First-principles data

compound & symmetry & method & result \\
\hline
trigonal RbInSnCl6 & P312, trigonal & r2SCAN+rVV10 & electron eff. mass (ab plane) 1.2 m_e; electron effective mass along c 0.96 m_e \\
rhombohedral GdH2Br & R-3m, rhombohedral & r2SCAN+rVV10 & electron effective mass 3.80 m_e \\
tetragonal Ca2Rh5InGa2 & P4/mbm, tetragonal & r2SCAN & plasma frequency 3.04 eV; RMS Fermi velocity 4.01 ×10⁵ m/s; figure of merit ρ0λ 24.0 ×10⁻¹⁶ Ω m²; smallest intraband plasma frequency 2.87 eV; max. plasma freq. 3.36 eV; ρλ product along the best axis 18.3 ×10⁻¹⁶ Ω m² \\
Ba3SrCl4F4 & P4mm & r2SCAN & in-plane (ab) hole effective mass 5.0 m_e; c-axis hole mass mh,c 26 m_e \\
rhombohedral FrAmTe2 & R-3m, rhombohedral & r2SCAN+rVV10 & spontaneous magnetization 0.42 T; Fermi-level spin polarization 100 % \\
tetragonal GaSn2Bi & P4/mmm, tetragonal & r2SCAN+rVV10 & density of states at the Fermi level with spin-orbit coupling 0.38 per eV per atom \\
monoclinic CsTlSn2Cl6 & C2/c, monoclinic & r2SCAN+rVV10 & avg. Bader vol. (Cs) 37.0 Å³; avg. Bader vol. (Tl) 33.4 Å³; avg. Bader vol. (Sn) 25.7 Å³; avg. Bader vol. (Cl) 32.2 Å³ \\
monoclinic K4PdPtAs2 & C2/m, monoclinic & r2SCAN+rVV10 & volume per atom 27 Å³ per atom \\
Nb2MoSn & P42/mmc & r2SCAN & ρλ figure of merit along the worst transport axis 29.6 ×10⁻¹⁶ Ω m² \\
cubic Rb2SrNiF6 & Fm-3m, cubic & r2SCAN+U shifted to the HSE06 gap & lowest photon energy with direct absorption coefficient α_dir ≥ 10 μm⁻¹ 6.82 eV; α_dir(589 nm) 0.00 per μm; theoretical maximum power conversion efficiency of a 0.5 μm thick solar cell from direct absorption 0.0 % \\
orthorhombic EuGa2 & Imma, orthorhombic & r2SCAN+U & mean combined spin moment of each Eu atom and the polarization it induces 7.09 μ_B \\
monoclinic La6Si11 & P21/c, monoclinic & r2SCAN & avg. Bader vol. (La) 22.7 Å³; avg. Bader vol. (Si) 22.6 Å³ \\
cubic Na6BaBr8 & Fm-3m, cubic & r2SCAN+rVV10 shifted to the HSE06 gap & RI (long-wavelength limit) 1.72; high-frequency dielectric constant ε∞ 2.94; optical constant n at 589 nm 1.75; constringence 34; lowest photon energy with direct absorption coefficient α_dir ≥ 1 μm⁻¹ 5.34 eV; theoretical offset of the absorption onset above the band gap 0.01 eV \\
tetragonal CaGa2Al6 & P4/mmm, tetragonal & r2SCAN & reflectivity at 450 nm 76 %; reflectivity at 550 nm 73 %; reflectivity at 633 nm 72 %; reflectivity at 650 nm 71 % \\
hexagonal La3Mg3IrPd2 & P-62m, hexagonal & r2SCAN & absorption cross section per particle volume (C_abs/V) for a small sphere immersed in water, 400 to 700 nm 21 μm²/μm³; absorption cross section per particle volume (C_abs/V) for a small sphere immersed in water, 700 to 1350 nm 5.4 μm²/μm³ \\
triclinic magnesium titanate & P-1, triclinic & r2SCAN & elastic stiffness constant C45 13.3 GPa; elastic stiffness constant C46 -2.3 GPa; elastic stiffness constant C56 -9.8 GPa \\
Sr2Pd6P & C2/m & r2SCAN & reflectivity at 450 nm 46 %; reflectivity at 550 nm 47 %; reflectivity at 633 nm 50 %; reflectivity at 650 nm 49 % \\
NpZn3P3 & P63/mmc & r2SCAN & volume per atom 20 Å³ per atom \\
monoclinic Ba8Pd2Cu & C2/m, monoclinic & r2SCAN+rVV10 & 5p-projected electron count per Ba site in the occupied bands 6.0; EF-referenced center of mass of the occupied Ba 5p partial DOS -14.45 eV; 4d-projected electron count per Pd site in the occupied bands 9.7; EF-referenced center of mass of the occupied Pd 4d partial DOS -2.78 eV; 3d-projected electron count per Cu site in the occupied bands 9.9; EF-referenced center of mass of the occupied Cu 3d partial DOS -3.17 eV \\
tetragonal CaInSe2 & P4/mmm, tetragonal & r2SCAN+rVV10 & CIELAB lightness L* 53; CIE a* -5; CIELAB b* -20; chroma (C*ab) 21 \\
tetragonal lanthanum oxysulfate & I-42m, tetragonal & r2SCAN shifted to the HSE06 gap & RI (long-wavelength limit) 1.81; high-frequency dielectric constant ε∞ 3.26; optical constant n at 589 nm 1.83; static electronic birefringence 0.038; birefringence Δn at 589 nm 0.041; constringence 53 \\
trigonal NaCaRhCl6 & P-31c, trigonal & r2SCAN+rVV10 & avg. Bader vol. (Na) 9.4 Å³; avg. Bader vol. (Ca) 13.1 Å³; avg. Bader vol. (Rh) 13.3 Å³; avg. Bader vol. (Cl) 30.1 Å³ \\
rhombohedral YPdAl4Ge2 & R-3m, rhombohedral & r2SCAN & avg. Bader charge (Y) 1.71 e; avg. Bader charge (Pd) -3.91 e; avg. Bader charge (Al) 1.75 e; avg. Bader charge (Ge) -2.40 e \\
rhombohedral BiCd3GaO6 & R3m, rhombohedral & r2SCAN & electron DOS mass mde 0.35 m_e; NC (300 K) 5.3e+18 per cm³; energy difference between the first and second conduction bands 0.85 eV; mh 2.1 m_e; hole density-of-states effective mass 4.1 m_e; VB effective density of states at 300 K 2.1e+20 per cm³ \\